Simulation summary

CoNiGeSi (010) in Pmc2₁, 5.8-Å-thick slab by MACE-MPA-0 (machine-learned potential) → E_surf 1.93 J/m^2
C40 TaSi2 in P6422, (0001) surface, 10.9 Å film by MS2 (remark: doubtful: it includes the strain energy of another functional's geometry) → E_surf 2.63 J/m^2
SrLaCuO₄ (100) in I4mm, 7.6-Å-thick slab by DFT (LDA) → E_surf 1.20 J/m^2
GeBiTe2 in R-3m, (11-20) surface, 6.2 Å film by BLYP (remark: doubtful: it includes the strain energy of another functional's geometry) → E_surf 0.08 J/m^2
ordered Hg₀.₈Zn₀.₂S (11-20) in R3m, 4.2-Å-thick slab by MACE-MPA-0 (machine-learned potential) → E_surf 0.12 J/m^2
rock-salt LaAs (001) in Fm-3m, 6.1-Å-thick slab by MACE-MPA-0 (machine-learned potential) → E_surf 0.56 J/m^2
Nb₂MoSi₆ (001) in C222, 13.1-Å-thick slab by DFT-r2SCAN → E_surf 2.24 J/m^2
Ga3AlAs4 in Cm, (010) surface, 8.2 Å film by AM05 (remark: doubtful: it includes the strain energy of another functional's geometry) → E_surf 0.66 J/m^2